Computed values

monoclinic LiAsF$_4$ [No. 12] by r2SCAN+D3(BJ) (remark: doubtful) => m$_h$* (harmonic average over directions) 3.622 m0
monoclinic GeSiN$_2$O [No. 4], -0.75% biaxial strain in the (100) plane by revPBE+D3(BJ)-ATM => m$_h$* (harmonic average over directions) 1.784 m0, E$_{strain}$ 0.957 meV/atom, average in-plane stress (σ$_{xx}$ + σ$_{yy}$)/2 (tensile > 0) -1.580 GPa